DFT results

Q: What does r²SCAN+D3(BJ) give for Tl₃Ga₃Se₄Te₂ (space group Cm)?
A: The density is 6.477 g/cm³, the mean nearest-neighbor separation is 2.555 angstrom, the unit-cell edge length a is 16.94 angstrom, the cell parameter along the b axis is 4.041 angstrom, the c is 12.52 angstrom and the conventional unit-cell parameter β is 123.6 degrees.

Task: estimate the r²SCAN result for Ta₄ZnSnC₂ (space group P6̄m2).
Answer: density 12.94 g/cm³, mean nearest-neighbor separation 2.359 angstrom, unit-cell edge length a 3.167 angstrom, c 13.77 angstrom and average Sn-site bond length (12 nearest neighbors) 3.066 angstrom

Task: estimate the GGA-PBEsol result for Nb₃Hf₂Ta₃C₈ (space group P2/m).
Answer: density 11.77 g/cm³, mean nearest-neighbor separation 2.229 angstrom, unit-cell edge length a 5.487 angstrom, cell parameter along the b axis 3.168 angstrom, c 10.51 angstrom and conventional unit-cell parameter β 100.1 degrees

Q: What does r²SCAN give for Cr₂CoB₂ (space group Immm)?
A: The density is 7.123 g/cm³, the mean nearest-neighbor separation is 1.967 angstrom, the unit-cell edge length a is 3.008 angstrom, the cell parameter along the b axis is 4.343 angstrom, the c is 6.585 angstrom and the average Cr-site bond length (15 nearest neighbors) is 2.468 angstrom.

Task: estimate the r²SCAN result for KBi₂NbO₆ (space group R3).
Answer: density 6.763 g/cm³, mean nearest-neighbor separation 2.121 angstrom, unit-cell edge length a 5.979 angstrom, c 15.37 angstrom and average Bi-site bond length (6 nearest neighbors) 2.392 angstrom

Task: estimate the r²SCAN result for CuGaSeS (space group P4̄).
Answer: density 5.027 g/cm³, mean nearest-neighbor separation 2.335 angstrom, unit-cell edge length a 5.465 angstrom, c 10.81 angstrom and average Ga-site bond length (4 nearest neighbors) 2.364 angstrom

Task: estimate the HSE result for SiSn (space group P63mc).
Answer: density 4.512 g/cm³, mean nearest-neighbor separation 2.596 angstrom, unit-cell edge length a 4.238 angstrom, c 13.89 angstrom and average Sn-site bond length (4 nearest neighbors) 2.598 angstrom

Q: What does r²SCAN+rVV10 give for Ti2TaMoSe8 (space group Cm)?
A: The density is 6.329 g/cm³, the mean nearest-neighbor separation is 2.556 angstrom, the unit-cell edge length a is 26.48 angstrom, the cell parameter along the b axis is 3.418 angstrom, the c is 5.977 angstrom and the conventional unit-cell parameter β is 103.0 degrees.

Q: What does GGA-PBEsol give for chalcopyrite AgTlTe₂?
A: The density is 6.967 g/cm³, the mean nearest-neighbor separation is 2.767 angstrom, the unit-cell edge length a is 6.451 angstrom, the c is 13.00 angstrom and the average Ag-site bond length (4 nearest neighbors) is 2.732 angstrom.

Q: What does r²SCAN give for Cr (space group Im-3m) (-1% biaxial strain in the (001) plane)?
A: The density is 7.809 g/cm³, the mean nearest-neighbor separation is 2.431 angstrom, the shortest Cr–neighbor distance in the first coordination shell is 2.431 angstrom, the maximum first-shell bond length around chromium is 2.431 angstrom and the strain perpendicular to the (001) plane is 0.602 %.
In experiments on unstrained Cr (bcc, Im-3m), the density is 7.194 g/cm³ (293 K, X-ray).

Q: What does r²SCAN+rVV10 give for V₂MoTe₆ (space group P1̄) (remark: doubtful)?
A: The density is 6.797 g/cm³, the mean nearest-neighbor separation is 2.666 angstrom, the unit-cell edge length a is 7.211 angstrom, the cell parameter along the b axis is 8.043 angstrom, the c is 8.833 angstrom and the average Te-site bond length (3 nearest neighbors) is 2.727 angstrom.

Q: What does GGA-PBEsol give for KBiF6 (space group R-3)?
A: The density is 4.625 g/cm³, the mean nearest-neighbor separation is 2.124 angstrom, the unit-cell edge length a is 7.655 angstrom, the c is 7.683 angstrom and the average Bi-site bond length (6 nearest neighbors) is 2.015 angstrom.

Q: What does GGA-PBEsol give for Rb2K2MgP2 (space group R-3m)?
A: The density is 2.109 g/cm³, the mean nearest-neighbor separation is 2.918 angstrom, the unit-cell edge length a is 5.849 angstrom, the c is 26.74 angstrom and the average Mg-site bond length (2 nearest neighbors) is 2.388 angstrom.

Q: What does HSE06+D3 give for SnTeS4 (space group P-1) (P-1 order with 50% unlike pairs)?
A: The density is 4.153 g/cm³, the mean nearest-neighbor separation is 2.475 angstrom, the unit-cell edge length a is 8.338 angstrom, the cell parameter along the b axis is 8.476 angstrom and the c is 9.831 angstrom.

Task: estimate the r²SCAN+D3(BJ) result for C₅H₈BrIN₂OTe (space group P1̄).
Answer: density 2.824 g/cm³, mean nearest-neighbor separation 1.341 angstrom, unit-cell edge length a 8.036 angstrom, cell parameter along the b axis 8.715 angstrom, c 9.343 angstrom and average distance from the Te site to its first coordination shell 2.100 angstrom

Task: estimate the r²SCAN result for Co₂Ir₆Ni (space group Fmmm).
Answer: density 18.58 g/cm³, mean nearest-neighbor separation 2.604 angstrom, unit-cell edge length a 3.796 angstrom, cell parameter along the b axis 10.98 angstrom, c 11.41 angstrom and average Ir-site bond length (12 nearest neighbors) 2.663 angstrom